zirconium oxide ZrO$_2$ (P4$_2$/nmc), (1 0 0) surface plane, 9.0 Å slab by RPBE (remark: doubtful: it includes the strain energy of another functional's geometry) => surface energy γ 1.21 J m⁻²; vs observed: ZrO2 (tetragonal, P42/nmc): mean surface energy 0.9 J/m² (nanostructure, surface enthalpy, nanocrystalline samples, area from XRD crystallite size, oxide melt solution calorimetry)
YTiZr2 (P3m1), Lu substituting for Zr (site 2 of 6), 4.17% Lu by PBE => density of electronic states g(E) within roughly 0.4 eV on either side of the Fermi level 1.314 states/eV per atom
As2Sb2SeTe5 (Pm) by PET-OMat-S+D3(BJ) (machine-learned potential) => mean atomic volume 28.4 Å³ per atom
ruthenium iron silicide Ru$_2$FeSi (Fm$\bar{3}$m), (1 1 0) surface plane, 4.2 Å slab by r²SCAN => net magnetic moment μ 1.17 μ_B/atom